Calculated properties

r²SCAN run on SnIn2ZnO6 (111) surface (space group Ibca, no. 73) finished: E_vac − E_VBM = 6.4 eV
r²SCAN run on Tl2Ge2O7 (101) surface (space group P41212, no. 92) finished: E_vac − E_VBM = 7.3 eV